DFT results

At the r²SCAN level, Sc₂RhSi (Amm2) shows a plasma frequency of 3.21 eV, an rms Fermi velocity ⟨v_F²⟩^(1/2) of 3.28 ×10⁵ m/s, a λ × ρ0 of 17.2 ×10⁻¹⁶ Ω m², a minimum unscreened plasma frequency of 2.26 eV, a maximum plasma energy ħω_p of 4.27 eV and a resistivity × MFP along the best axis of 11.8 ×10⁻¹⁶ Ω m².
According to r²SCAN, Ag₂GaAl₂ (P3̄m1) has a minimum Al–Al interatomic distance of 2.75 Å, a closest Ag–Al contact distance of 2.77 Å and a closest Ag–Ga contact distance of 2.86 Å.
At the r2SCAN+rVV10 level, C₁₂H₁₀Cl₃N₂Sb (P1̄) shows a CBM effective mass of 3.80 mₑ.
According to r²SCAN, RbPd₂O₃ (R3̄m) has an E(VB) − E(VB−1) of 0.00 eV.
At the r²SCAN level, Ti2Rh2In (P4/mbm) shows a σ_abs/V for a small spherical nanoparticle in water at λ = 400–700 nm of 11 μm²/μm³ and a σ_abs/V for a small spherical nanoparticle in water at λ = 700–1350 nm of 4.3 μm²/μm³.
At the r2SCAN+rVV10 level, K₂Ag₂NpTe₄ (C2/m) shows a computed direct gap Eg^dir of 0.43 eV and a computed SOC-corrected band gap of 0.30 eV.
According to r²SCAN, CaAu₆Si₂ (P4/mmm) has an interband imaginary permittivity ε″ at 3 eV of 13 and an interband imaginary permittivity ε″ at 5 eV of 5.6.
At the r2SCAN+rVV10 level, TlSbP₂Se₆ (P2₁) shows a linear pressure coefficient of Eg of -178 meV/GPa, a computed volume deformation potential of the band gap aV of 3.73 eV, a computed derivative of the smallest direct gap with respect to ln V of 3.63 eV and a bulk modulus of elasticity of 20.9 GPa.